LuGa2Al4P7 (Imm2) | GGA-PBEsol | harmonic average of the effective mass of holes over crystal directions: 0.491 mₑ